Simulation summary

Q: What does one-shot HSE06 on r2SCAN+rVV10 orbitals and geometries give for a freestanding (110)-oriented tetragonal Hf0.5Zr0.5O2 (P42/nmc) thin film with a thickness of 6 cation layers (indexed with a = 3.6 Å, b = 3.6 Å, c = 5.2 Å, alternating Hf/Zr layers, coverage of 1 NH3 per 26 Å² surface cell on each side) (remark: not checked against measurements; the bare film is only metastable; it may have no barrier to the lower form; only metastable)?
A: The binding energy per adsorbed NH3 relative to the pristine film (negative for favorable binding) is -1.034 eV.

Q: What does HSE06 on r2SCAN+rVV10 geometries give for a free-standing (010) film of 6 cation layers cut from polar orthorhombic (Pca21) HfO2 (polar axis c, with 2 H2O taken up on each face per 26 Å² cell) (remark: the same calculation in r2SCAN+rVV10 missed its lab check; the bare film is only metastable)?
A: The binding energy per adsorbed H2O relative to the pristine film (negative for favorable binding) is -1.642 eV.

Task: estimate the r2SCAN+rVV10 result for a free-standing (110) slab of nonpolar orthorhombic (Pbcn) ZrO2 with 4 cation layers (H2O adsorbed on both surfaces at 2 per 39 Å² each, indexed to lattice parameters 5.0, 5.6 and 5.2 Å) (remark: this method missed its lab check; the Pbcn crystal isn't quite a minimum; the bare film is only metastable; it may have no barrier to the lower form; only metastable).
Answer: binding energy per adsorbed H2O relative to the pristine film (negative for favorable binding) -1.961 eV